[r²SCAN] Sc2ZrGaC [P4/mmm]: mean Bader charge (Sc) = 1.52 e, mean Bader charge (Zr) = 1.41 e, mean Bader charge (Ga) = -2.08 e, mean Bader charge (C) = -2.38 e
[r2SCAN+rVV10] IrHBr4 [C2/c]: mean Bader charge (Ir) = 0.68 e, mean Bader charge (H) = 0.28 e, mean Bader charge (Br) = -0.24 e
[r²SCAN] ScPTe [Pnma]: mean Bader charge (Sc) = 1.64 e, mean Bader charge (P) = -0.66 e, mean Bader charge (Te) = -0.99 e
[r2SCAN+U] MnV5(PO4)6 [P1]: mean Bader charge (Mn) = 1.65 e, mean Bader charge (V) = 2.10 e, mean Bader charge (P) = 3.90 e, mean Bader charge (O) = -1.48 e
[r²SCAN] Nb6MoSn [Pm-3]: mean Bader charge (Nb) = 0.33 e, mean Bader charge (Mo) = -0.90 e, mean Bader charge (Sn) = -1.06 e
[r²SCAN] Mg2CuAg [Fm-3m]: mean Bader charge (Mg) = 1.55 e, mean Bader charge (Cu) = -1.37 e, mean Bader charge (Ag) = -1.74 e
[r2SCAN+rVV10] PuHgInSb [Pmmm]: mean Bader charge (Pu) = 1.23 e, mean Bader charge (Hg) = -0.56 e, mean Bader charge (In) = 0.08 e, mean Bader charge (Sb) = -0.75 e
[r2SCAN+rVV10] CdIn2SnBr6 [P4mm]: mean Bader charge (Cd) = 1.07 e, mean Bader charge (In) = 0.77 e, mean Bader charge (Sn) = 1.21 e, mean Bader charge (Br) = -0.64 e
[r²SCAN] Rh5Ir6Zn [Immm]: mean Bader charge (Rh) = 0.09 e, mean Bader charge (Ir) = -0.19 e, mean Bader charge (Zn) = 0.64 e
[r²SCAN] LaCo2AlC [Cmcm]: mean Bader charge (La) = 1.58 e, mean Bader charge (Co) = -0.82 e, mean Bader charge (Al) = 1.22 e, mean Bader charge (C) = -1.15 e
[r²SCAN] TaRuRhPd [Pmmm]: mean Bader charge (Ta) = 1.53 e, mean Bader charge (Ru) = -0.40 e, mean Bader charge (Rh) = -0.57 e, mean Bader charge (Pd) = -0.56 e
[r2SCAN+U] CsMgTiF6 [Imma]: mean Bader charge (Cs) = 0.95 e, mean Bader charge (Mg) = 1.80 e, mean Bader charge (Ti) = 2.22 e, mean Bader charge (F) = -0.83 e
[r²SCAN] Sc5Ni4Cu [P4/mmm]: mean Bader charge (Sc) = 1.49 e, mean Bader charge (Ni) = -1.51 e, mean Bader charge (Cu) = -1.37 e
[r²SCAN] K3Au5Tl [Imma]: mean Bader charge (K) = 0.77 e, mean Bader charge (Au) = -0.44 e, mean Bader charge (Tl) = -0.11 e
[r2SCAN+U] CaNiP2O7 [P-1]: mean Bader charge (Ca) = 1.67 e, mean Bader charge (Ni) = 1.45 e, mean Bader charge (P) = 3.87 e, mean Bader charge (O) = -1.55 e
[r2SCAN+rVV10] KCePo2 [R-3m]: mean Bader charge (K) = 0.78 e, mean Bader charge (Ce) = 1.65 e, mean Bader charge (Po) = -1.22 e
[r²SCAN] YZn5Ga2 [Immm]: mean Bader charge (Y) = 1.66 e, mean Bader charge (Zn) = -0.12 e, mean Bader charge (Ga) = -0.52 e
[r2SCAN+rVV10] K3GdAt6 [C2]: mean Bader charge (K) = 0.81 e, mean Bader charge (Gd) = 1.82 e, mean Bader charge (At) = -0.71 e
[r2SCAN+U] Sr8MgMn6O20 [P1]: mean Bader charge (Sr) = 1.61 e, mean Bader charge (Mg) = 1.72 e, mean Bader charge (Mn) = 1.89 e, mean Bader charge (O) = -1.30 e
[r2SCAN+rVV10] Ca3In2Bi4 [Pnnm]: mean Bader charge (Ca) = 1.40 e, mean Bader charge (In) = 0.31 e, mean Bader charge (Bi) = -1.20 e
[r²SCAN] CrAu14Sn [Amm2]: mean Bader charge (Cr) = 0.95 e, mean Bader charge (Au) = -0.12 e, mean Bader charge (Sn) = 0.69 e
[r²SCAN] VRh8Pt2 [P-1]: mean Bader charge (V) = 1.31 e, mean Bader charge (Rh) = -0.06 e, mean Bader charge (Pt) = -0.42 e
[r²SCAN] ZrTi2Ni9 [R-3m]: mean Bader charge (Zr) = 1.56 e, mean Bader charge (Ti) = 1.48 e, mean Bader charge (Ni) = -0.50 e
[r²SCAN] Li4NiCuGa2 [P-4m2]: mean Bader charge (Li) = 0.84 e, mean Bader charge (Ni) = -0.98 e, mean Bader charge (Cu) = -0.88 e, mean Bader charge (Ga) = -0.74 e